First-principles data

- (100) monoclinic Ag5Zn2Ga4 surface (C2/m, no. 12), 9.2 Å thin film: DFT-LDA work function Φ 4.62 eV
- In2Te (Cmcm), (100) surface, 6.5 Å film: r2SCAN+SOC work function Φ 4.24 eV
- (11-20) rhombohedral Ta4Mo3 surface (R3m, no. 160), 4.5 Å thin film: HSE06 hybrid DFT work function Φ 4.60 eV
- (11-20) trigonal TiVN surface (P3m1, no. 156), 5.8 Å thin film: DFT (PBEsol) work function Φ 3.39 eV